Calculated properties

a bilayer of PtSSe (Se-Pt-S from the bottom) on PtSe2 with its upper layer shifted 5/12 of the cell's long diagonal from AbC CaB stacking, sites lettered from the bottom, anions in capitals, strained to a common lattice, AbC AbC is at 1/3 / r2SCAN+rVV10 (remark: not checked against measurements) / energy relative to AbC AbC stacking: 13.92 meV per unit cell / interlayer spacing between the facing atomic planes: 3.111 Å / electrostatic potential step (vacuum above minus below): -708.7 mV
untwisted (0°) bilayer of MgBr2 atop HfSe2 with the bottom-to-top stacking sequence AbC BcA, stacking notation starts at the bottom, capitals mark anions, common in-plane lattice imposed on the layers / r2SCAN+rVV10 (remark: not checked against measurements) / energy relative to AbC AbC stacking: 7.82 meV per unit cell / interlayer spacing between the facing atomic planes: 3.310 Å / electrostatic potential step (vacuum above minus below): 68.5 mV / interlayer shear mode of rigid layers: 11.8 cm-1 / interlayer breathing mode of rigid layers: 28.6 cm-1 / electron transfer from the lower layer to the upper: -1.65 ×10¹² cm⁻²
a bilayer of ZrSSe (Se-Zr-S from the bottom) on SnSe2 in AbC CaB stacking, sites lettered from the bottom, anions in capitals, strained to a common lattice / optB86b-vdW (remark: not checked against measurements; sensitive to the choice of valence shells) / energy relative to AbC AbC stacking: 88.33 meV per unit cell / interlayer spacing between the facing atomic planes: 3.640 Å
HfSSe (Se-Hf-S from the top) on SnS2 halfway between AbC AbC and AbC BcA stacking, stacking notation starts at the bottom, capitals mark anions, common in-plane lattice imposed on the layers / HSE06-D3(BJ) on r2SCAN+rVV10 geometries (remark: not checked against measurements; sensitive to the layer spacing, which this method didn't relax) / energy relative to AbC AbC stacking: 30.73 meV per unit cell
SnSSe (S-Sn-Se upward) on PtSe2, AbC CaB stacked heterobilayer, stacking notation starts at the bottom, capitals mark anions, common in-plane lattice imposed on the layers / optB86b-vdW (remark: not checked against measurements; sensitive to the choice of valence shells) / energy relative to AbC AbC stacking: 116.16 meV per unit cell / interlayer spacing between the facing atomic planes: 3.686 Å
HfSSe (S-Hf-Se from the top) on ZrS2 halfway between AbC AbC and AbC BcA stacking, stacking notation starts at the bottom, capitals mark anions, common in-plane lattice imposed on the layers / r2SCAN+rVV10 (remark: not checked against measurements) / energy relative to AbC AbC stacking: 24.38 meV per unit cell / interlayer spacing between the facing atomic planes: 3.220 Å / electrostatic potential step (vacuum above minus below): 81.1 mV
parallel bilayer of CaI2 with its upper layer shifted 5/12 of the cell's long diagonal from AbC CaB stacking, bottom-up stacking notation with anions in capitals, the AbC AbC registry lies at 1/3 / r2SCAN+rVV10 (remark: not checked against measurements) / energy relative to AbC AbC stacking: 9.91 meV per unit cell / interlayer spacing between the facing atomic planes: 3.549 Å
SnSSe(S-Sn-Se)/HfSe2 in AbC BcA stacking, SnSSe on top and its atoms listed from the bottom, stacking notation starts at the bottom, capitals mark anions, common in-plane lattice imposed on the layers / rev-vdW-DF2 (remark: not checked against measurements; sensitive to the choice of valence shells) / energy relative to AbC AbC stacking: 24.30 meV per unit cell / interlayer spacing between the facing atomic planes: 3.064 Å